IrSi (space group Pnma), point defect Pt_Ir
functional: PBEsol on r2SCAN geometries
remark: not checked against measurements
solution energy of Pt relative to bulk Pt and bulk Ir: -0.30 eV